Calculated properties

1. triclinic Hf2Zr5TaN8 (space group P1), O replacing N (site 8 of 8), 1 in 16: r2SCAN lattice parameter along the a axis 3.143 Å, unit-cell edge length b 6.318 Å, lattice parameter c 9.972 Å, average distance from the impurity site to the 6 nearest atoms 2.317 Å, relative change in volume per atom -0.013 %
2. orthorhombic Ca2IrO4 (space group Cmmm): r2SCAN lattice parameter along the a axis 6.763 Å, unit-cell edge length b 9.107 Å, lattice parameter c 3.243 Å, crystallographic density D_x 5.592 g/cm³, mean nearest-neighbour distance 2.121 Å, average distance from Ca to its 6 nearest neighbors 2.344 Å
3. tetragonal ZnSnSb2 (space group I-42d), Re replacing Zn, 1 in 8: r2SCAN lattice parameter along the a axis 6.328 Å, lattice parameter c 12.65 Å, average distance from the impurity site to the 4 nearest atoms 2.557 Å, relative change in volume per atom 0.284 %
4. triclinic SnSi6C2Ge5 (space group P1), P replacing Ge (site 1 of 5), 1 in 10: r2SCAN lattice parameter along the a axis 3.743 Å, unit-cell edge length b 6.466 Å, lattice parameter c 10.99 Å, average distance from the impurity site to the 4 nearest atoms 2.334 Å, relative change in volume per atom -0.889 %
5. orthorhombic La5RuSn2 (space group Pbam): r2SCAN lattice parameter along the a axis 8.369 Å, unit-cell edge length b 12.63 Å, lattice parameter c 4.830 Å, crystallographic density D_x 6.718 g/cm³, mean nearest-neighbour distance 3.005 Å, separation of the closest pair of atoms 2.689 Å
6. Ba2Al4Si3Ge (space group C222), Sb substituting for Si (5-fold site), 1 in 9: r2SCAN lattice parameter along the a axis 6.681 Å, unit-cell edge length b 6.788 Å, lattice parameter c 10.05 Å, average distance from the impurity site to the 5 nearest atoms 2.891 Å, relative change in volume per atom 2.424 %
7. cubic TiCr2 (space group Fd-3m), Rh replacing Ti, 1 in 8: r2SCAN lattice parameter along the a axis 6.799 Å, average distance from the impurity site to the 16 nearest atoms 2.855 Å, relative change in volume per atom -1.061 %
8. SrMg2AuGa (space group I4mm): r2SCAN lattice parameter along the a axis 4.478 Å, lattice parameter c 11.91 Å
9. rhombohedral Na2LiTlCl6 (space group R3), Pb replacing Na (site 1 of 2), 1 in 6: HSE06 lattice parameter along the a axis 6.885 Å, lattice parameter c 20.07 Å, average distance from the impurity site to the 6 nearest atoms 2.900 Å, relative change in volume per atom 4.003 %
10. tetragonal FeMnAl2 (space group P4/mmm), Ni replacing Fe, 1 in 8: r2SCAN (remark: doubtful: the cells may be in different spin or electronic states, so their differences needn't come from the stated change) lattice parameter along the a axis 2.901 Å, lattice parameter c 6.112 Å, average distance from the impurity site to the 8 nearest atoms 2.461 Å, relative change in volume per atom 3.278 %
11. cubic Sc3GaO (space group Pm-3m), N replacing O, 1 in 7: r2SCAN lattice parameter along the a axis 4.341 Å, average distance from the impurity site to the 6 nearest atoms 2.156 Å, relative change in volume per atom 0.324 %
12. triclinic In3Al4As4Sb3 (space group P1): r2SCAN lattice parameter along the a axis 4.289 Å, unit-cell edge length b 4.289 Å, lattice parameter c 24.70 Å